Computed values

According to DFT (r2SCAN), Co7 Sn4 Zr4 (space group #121) (remark: the magnetic order is undecided) has a net magnetic moment μ of 0.44 μB/atom.
At the r²SCAN+rVV10 level, MgTe (space group P3m1) shows a net magnetic moment μ of 0.00 μB/atom.
According to DFT (r2SCAN), Ag1 Al1 Mg2 S4 (space group #82) has a net magnetic moment μ of 0.00 μB/atom.
At the DFT (r2SCAN) level, Cu1 Pt2 Si1 (space group #62) shows a net magnetic moment μ of 0.00 μB/atom.
According to DFT (r2SCAN), Mn3 Si1 Zr2 (space group #194) (remark: the magnetic order is undecided) has a net magnetic moment μ of 0.00 μB/atom.
At the DFT (r2SCAN) level, C4 O2 Ti5 (space group #164) shows a net magnetic moment μ of 0.00 μB/atom.
According to DFT (r2SCAN), Sc2B2I (space group P63/mmc) has a net magnetic moment μ of 0.00 μB/atom.
According to r²SCAN+rVV10, bismuth selenide (Bi2Se3) (space group #63) has a net magnetic moment μ of 0.00 μB/atom.
At the DFT (r2SCAN) level, Bi1 O13 Pb3 Ru4 (space group #8) shows a net magnetic moment μ of 0.01 μB/atom.
According to DFT (r2SCAN), Co3 Pa3 Sb4 (space group #220) has a net magnetic moment μ of 0.00 μB/atom.
According to DFT (PBEsol), Ga2 Si1 Ta1 (space group #65) has a net magnetic moment μ of 0.00 μB/atom.
According to hybrid DFT (HSE06), F3 K1 O1 Sn1 (space group #62) has a net magnetic moment μ of 0.00 μB/atom.